{"formula": "TmP", "sg": "Fm-3m", "xc": "DFT (PBEsol)", "remark": "without LO-TO splitting", "highest zone-center phonon [cm-1]": 250}
{"formula": "CuAu-ordered InGaSb2", "case": "biaxial ε∥ = +0.5%, (001) plane", "xc": "PBE+D3(BJ)", "remark": "without LO-TO splitting", "highest zone-center phonon [cm-1]": 198}
{"formula": "LiScSTe", "sg": "Pmm2, #25", "xc": "DFT (PBEsol)", "remark": "without LO-TO splitting", "highest zone-center phonon [cm-1]": 414}
{"formula": "CsCl-type RuAl", "case": "biaxial ε∥ = -0.5%, (111) plane", "xc": "DFT (PBEsol)", "remark": "without LO-TO splitting", "highest zone-center phonon [cm-1]": 331}